We ran PBE on ordered Ge0.625Si0.375 (space group P3m1, No. 156) and found that its cell volume per atom is 23 Å3/atom.
When NiPtCd2Al8 (space group P2/m, No. 10) (-0.75% (001) biaxial strain) is calculated with PBEsol, the cell parameter a is 7.251 Å, the b lattice parameter is 4.150 Å, the lattice constant c is 7.552 Å, the density ρ is 5.370 g/cc, the ⟨dNN⟩ is 2.465 Å and the d_min(Pt–first shell) is 2.460 Å.